MoYO$_{3}$(121) slab (Pnma) by r²SCAN+U → VBM depth below vacuum 4.38 eV
AlIn$_{3}$N$_{4}$ (Cm) by r2SCAN → high-frequency dielectric constant 6.76, lowest optical phonon frequency ω$_{opt}$(Γ) 92 cm^-1, highest optical phonon frequency for q → 0 including the nonanalytic term 699 cm^-1, mean polar phonon frequency 456 cm^-1
AlSe (R3m) by DD-r²SCANH with spin-orbit coupling → bandgap difference (lowest direct − fundamental, DD-r2SCANH) 1.20 eV
Zn$_{2}$Si$_{2}$AsP$_{3}$ (C2) by r²SCAN's bands fitted to HSE06's (with spin-orbit coupling) → band-gap energy of the bands employed, from HSE06 with spin-orbit coupling (SOC) 1.87 eV
Sc5O5N (Cm) by r²SCAN, with independent particles → imaginary part of the film's refractive index at 193 nm 0.62, Re(ñ) of the film at 193 nm 2.52
Zn$_{3}$TeSe$_{2}$ (Cc) by r2SCAN → aa component of the lattice thermal conductivity tensor at 300 K (BTE with r2SCAN force constants) 11.31 W/(m K), BTE-calculated b-direction phonon thermal conductivity κ$_{ph}$ at 300 K in r2SCAN 10.04 W/(m K), c-axis lattice thermal conductivity at 300 K from the Boltzmann transport equation with r2SCAN 11.28 W/(m K), phonon mean free path at 50% cumulative lattice thermal conductivity at 300 K (BTE, r2SCAN) 134.2 nm, mean κ$_{lat}$ at 300 K with no phonon–isotope scattering (r2SCAN phonon BTE) 11.21 W/(m K), relative weight of four-phonon processes in the scattering of heat-conducting phonons at 300 K (r2SCAN Boltzmann transport) 14.4 %
Ag$_{5}$LaBa$_{2}$Se$_{6}$ (C2/m) by HSE06 → computed VBM–CBM gap 2.00 eV
Fe$_{8}$VZr$_{3}$(02$\bar{2}$1) slab (R3m) by r2SCAN → surface formation energy 2.43 J/m²